DFT results

crystal; space group; system; functional; remark; result
Sn3Si5; Cmm2; -; GFN1-xTB (tight binding); without LO-TO splitting; ω_max(Γ) 462 cm⁻¹
Cu5In3; P-6m2; -; SevenNet-0 (machine-learned potential); -; B0 97 GPa
PdCoGe2; Pmn21; -; PBE; -; atomic volume 15.1 Å^3/atom
orthorhombic LuVHg; No. 42; (010) in-plane biaxial strain of -2%; vdW-DF-cx; -; net spin moment 0.00 Bohr magnetons per atom